DD-PBE0 on HSE06 geometries gives the V$_{\mathrm{O}}$–Al$_{\mathrm{Hf}}$ pair in o-HfO$_2$ (space group Pca2$_1$, No. 29) (charge +2, spin 1/2, on the O site with 4 Hf at a mean 2.18 Å, about C1 symmetry, nucleus: Hf with 7 O at 2.04 to 2.50 Å, 2.5 Å from the atom with the most spin) (remark: the electron may be partly the host's own; the isotropic part lacks core polarization) an isotropic component of the ¹⁷⁷Hf hyperfine tensor of -8.16 MHz and a ¹⁷⁷Hf anisotropic hyperfine parameter b (A∥ = a + 2b) of 0.35 MHz.